amorphous InGaZnO4 of low density (5.53 g/cm³), In atom (bonded to 4 O; to 5 O without the defect; 2.42 Å from the defect) at an O vacancy (charge 0; the missing O was bonded to 1 In, 2 Ga and 1 Zn; nearest metals Ga at 1.7 Å, Zn at 1.8 Å, In at 2.4 Å, Ga at 2.5 Å and Ga at 3.4 Å) / HSE06 on r²SCAN geometries (remark: such values missed their lab check, which had only other elements; a learned potential made the glass) / quadrupole coupling C_Q of ¹¹⁵In: -179 MHz
InGaZnO4 (R3m) with Be on 11.1% of the Zn sites (1.4×10²¹ cm⁻³), crystal with Ga and Zn in separate layers, periodic array of neutral dopants, at the undoped r2SCAN lattice, no spin-orbit coupling / DFT (r2SCAN) (remark: not checked against measurements) / dopant scattering potential for electrons (rms matrix element times cell volume, between states 0.73 Å⁻¹ apart and 1.51 eV from the band edge): 18 eV Å³
the gas-phase reaction Zr(OMe)3(OtBu) → Zr(OMe)2(OtBu) + OMe / CCSD(T)//PBE0-D3(BJ) (remark: not checked against measurements) / bond dissociation enthalpy at 298 K: 472.6 kJ/mol
cleavage of one H atom from adsorbed CH2CCHC(CH2)OH to form CH2CCHC(CH2)O* and H* on the Sc/Si termination of ScSi(010) (axes chosen so that c < a < b) / rev-vdW-DF2 (remark: not checked against measurements) / reaction energy (each species adsorbed separately): -1.14 eV
gaseous TaF5(CO)⁺, doublet, rearranged, cation of: carbonylpentafluorotantalum / ωB97X-D3(BJ) / shortest Ta-F distance: 1.819 Å / Ta-C distance: 3.285 Å
loss of iodine to the surface, cyclo[CH(SiI3)CHCHCHCH]* → cyclo[CH(SiI2)CHCHCHCH]* + I*, on Ru/Si-terminated CsCl-type RuSi(110) / optB88-vdW//rev-vdW-DF2 (remark: the same calculation in rev-vdW-DF2 missed its lab check) / activation barrier from the adsorbed reactant: 0.18 eV / energy of the transition state relative to the gas-phase reactant: -1.37 eV
4H-SiC (P63mc), interstitial F next to interstitial O, in its lowest form at each charge / hybrid DFT (HSE06) (remark: not checked against measurements) / lowest principal value of the elastic dipole (positive if it expands the crystal) (charge -1, Fermi level at the valence band top): 10.2 eV / middle principal value of the elastic dipole (positive if it expands the crystal) (charge -1, Fermi level at the valence band top): 15.1 eV / highest principal value of the elastic dipole (positive if it expands the crystal) (charge -1, Fermi level at the valence band top): 45.1 eV
Mo(C6H6)(CO)* → Mo(CO)* + C6H6* on Mo(110) precovered with 8.0 O atoms/nm², simulation cell of 1.12 nm² in the surface plane / RPBE//rev-vdW-DF2 (remark: this method puts whole depositions too far uphill; the layer rearranges into a higher form than its reference, and a lower one may exist) / reaction energy (each species adsorbed separately): 1.20 eV